| Formula | Symmetry | System | Method | Remark | Result |
|---|---|---|---|---|---|
| Ba2AgZn3Sb4 | C222 | - | DFT-PBEsol | - | density of states within about 0.4 eV of the Fermi level 0.255 states/eV per atom |
| tetragonal Ca2Pt3InAl4 | P-4m2, No. 115 | zinc incorporated on the indium sublattice (Zn_In), 1 out of 4 | DFT (LDA) | - | density of states within about 0.4 eV of the Fermi level 0.476 states/eV per atom |
| tetragonal MnFe4PdNi4 | P4mm, No. 99 | - | DFT-PBEsol | - | density of states within about 0.4 eV of the Fermi level 0.941 states/eV per atom; spin polarisation near the Fermi level -24.00 %; largest spin moment on one atom 3.054 μB |
| tetragonal In3S4 | I4_1/amd, No. 141 | vanadium incorporated on the indium sublattice (6-fold site), 1 out of 12 | DFT (LDA) | - | density of states within about 0.4 eV of the Fermi level 0.339 states/eV per atom; spin polarisation near the Fermi level -8.37 %; net spin moment of the cell 2.128 μB; largest spin moment on one atom 1.787 μB |
| tetragonal TiRh5Zn2 | I4/mmm, No. 139 | neutral rhodium vacancy (V_Rh) (next to 8 Rh and 4 Ti), cell size N_atoms = 32 | DFT (r2SCAN) | - | density of states within about 0.4 eV of the Fermi level 0.714 states/eV per atom |
| monoclinic Ta3NbMoS10 | Cm, No. 8 | chlorine incorporated on the sulfur sublattice (Cl_S) (site 7 of 10), 1 out of 30 | MVS | doubtful: the average over energy may be far from the value at the Fermi level itself, and can even change the other way | density of states within about 0.4 eV of the Fermi level 0.493 states/eV per atom |
| orthorhombic MgRuIn2 | Cmcm, No. 63 | silver incorporated on the ruthenium sublattice (Ag_Ru), 1 out of 6 | DFT (LDA) | - | density of states within about 0.4 eV of the Fermi level 0.482 states/eV per atom |
| MgZr6Al | P4/mmm | In substituting for Mg, 1 in 4 | hybrid DFT (HSE06) | - | density of states within about 0.4 eV of the Fermi level 0.703 states/eV per atom |
| trigonal Ti9In3O2 | P-3m1, No. 164 | neutral indium on the titanium site (In_Ti) (13-fold site), cell size N_atoms = 28 | DFT-PBEsol | - | density of states within about 0.4 eV of the Fermi level 0.995 states/eV per atom |
| tetragonal CrMn2Pt | P4/mmm, No. 123 | copper incorporated on the manganese sublattice (Cu_Mn), dopant: Cu, 25% | v2-sregTM | doubtful | density of states within about 0.4 eV of the Fermi level 0.542 states/eV per atom; spin polarisation near the Fermi level -58.07 %; net spin moment of the cell 3.606 μB; largest spin moment on one atom 3.169 μB |
| Si7C | Cm | - | hybrid DFT (HSE06) | - | density of states within about 0.4 eV of the Fermi level 0.033 states/eV per atom |
| tetragonal Ca2TaPt3Si4 | P-4m2, No. 115 | neutral tantalum vacancy (V_Ta), cell size N_atoms = 40 | TM | - | density of states within about 0.4 eV of the Fermi level 0.441 states/eV per atom |
| tetragonal MnAu12Ag3 | P4/mmm, No. 123 | - | OFR2 | doubtful | density of states within about 0.4 eV of the Fermi level 0.341 states/eV per atom |
| orthorhombic RhIrPt2 | F222, No. 22 | - | DFT (r2SCAN) | - | density of states within about 0.4 eV of the Fermi level 1.313 states/eV per atom; shear modulus (Hill average) 131.8 GPa; Young's modulus (Hill average) 345.3 GPa; energy of mixing from RhPt3 and RhIr3 in the I4/mmm structure 33.20 meV/atom; Poisson's ratio (Hill average) 0.310; longitudinal speed of sound in a polycrystal 4.952 km/s |
| orthorhombic Ti3Mn5In | Imm2, No. 44 | - | WC | - | density of states within about 0.4 eV of the Fermi level 0.938 states/eV per atom |
| trigonal HfZrCN | P3m1, No. 156 | oxygen incorporated on the nitrogen sublattice (O_N) (site 1 of 3), 1 out of 9 | DFT (r2SCAN) | - | density of states within about 0.4 eV of the Fermi level 0.227 states/eV per atom |
| cubic Ni3In | Pm-3m, No. 221 | germanium incorporated on the indium sublattice (Ge_In), dopant: Ge, 25% | DFT-PBEsol | - | density of states within about 0.4 eV of the Fermi level 1.064 states/eV per atom; spin polarisation near the Fermi level -22.66 %; net spin moment of the cell 2.141 μB; largest spin moment on one atom 0.197 μB |
| SiTe | R-3m | Ni substituting for Si, 1 in 14 | DFT (r2SCAN) | - | density of states within about 0.4 eV of the Fermi level 0.278 states/eV per atom |
| tetragonal MgNi4As2 | P4_2/mnm, No. 136 | - | DFT (r2SCAN) | - | density of states within about 0.4 eV of the Fermi level 0.591 states/eV per atom |
| KV2Br2Cl4 | C2 | - | DFT-PBEsol | - | density of states within about 0.4 eV of the Fermi level 0.654 states/eV per atom; spin polarisation near the Fermi level 100 %; largest spin moment on one atom 2.158 μB; energy of mixing from KV2Cl6 and KV2Br6 in the P-31m structure -0.371 meV/atom |
| rhombohedral Co3Zn2Ge2 | R-3m, No. 166 | rhodium incorporated on the cobalt sublattice (Rh_Co) (11-fold site), 1 out of 12 | MS-PBEl | - | density of states within about 0.4 eV of the Fermi level 0.596 states/eV per atom |
| Ta5VPt2 | P-4m2 | Cu substituting for Pt, 1 in 8 | DFT-PBEsol | - | density of states within about 0.4 eV of the Fermi level 1.020 states/eV per atom; spin polarisation near the Fermi level 1.50 %; net spin moment of the cell 0.709 μB; largest spin moment on one atom 0.173 μB |
| Sc3NiGa3Si2 | P31m | neutral Ni-on-Si antisite, 27-atom cell | DFT (r2SCAN) | - | density of states within about 0.4 eV of the Fermi level 0.374 states/eV per atom |
| hexagonal TaWS2Te2 | P-6m2, No. 187 | antimony incorporated on the tellurium sublattice (Sb_Te), 1 out of 8 | vdW-DF | - | density of states within about 0.4 eV of the Fermi level 0.525 states/eV per atom |
| cubic ScTaCr4 | F-43m, No. 216 | molybdenum incorporated on the tantalum sublattice (Mo_Ta), dopant: Mo, 25% | DFT-PBEsol | - | density of states within about 0.4 eV of the Fermi level 0.639 states/eV per atom |
| rhombohedral Y2Rh3Cu | R-3m, No. 166 | neutral rhodium vacancy (V_Rh), cell size N_atoms = 24 | r2SCAN+rVV10 | - | density of states within about 0.4 eV of the Fermi level 0.677 states/eV per atom |
| orthorhombic MnCoO4 | Imma, No. 74 | iron incorporated on the manganese sublattice (Fe_Mn), 1 out of 4 | DFT (r2SCAN) | - | density of states within about 0.4 eV of the Fermi level 0.311 states/eV per atom; spin polarisation near the Fermi level -78.67 %; net spin moment of the cell 15 μB; largest spin moment on one atom 2.644 μB |
| tetragonal MgRh2PdB | P4/mmm, No. 123 | neutral magnesium on the rhodium site (Mg_Rh), cell size N_atoms = 30 | DFT-PBEsol | - | density of states within about 0.4 eV of the Fermi level 0.593 states/eV per atom |
| orthorhombic YCoSn | Pnma, No. 62 | platinum incorporated on the cobalt sublattice (Pt_Co), 1 out of 8 | DFT (r2SCAN) | - | density of states within about 0.4 eV of the Fermi level 0.551 states/eV per atom; spin polarisation near the Fermi level -32.61 %; net spin moment of the cell 9.994 μB; largest spin moment on one atom 1.739 μB |
| Cu2VS4 | - | chlorine incorporated on the sulfur sublattice (Cl_S) in a sheet, 1 out of 16 | DFT (r2SCAN) | - | density of states within about 0.4 eV of the Fermi level 0.502 states/eV per atom; spin polarisation near the Fermi level -26.04 %; net spin moment of the cell 2.741 μB; largest spin moment on one atom 0.186 μB |
| tetragonal Zr2MoRh | P4/mmm, No. 123 | - | DFT (r2SCAN) | - | density of states within about 0.4 eV of the Fermi level 0.780 states/eV per atom |
| Nb3Mo4 | R3m | neutral Mo vacancy (next to 7 Mo and 7 Nb), 28-atom cell | r2SCAN+SOC | - | density of states within about 0.4 eV of the Fermi level 0.755 states/eV per atom |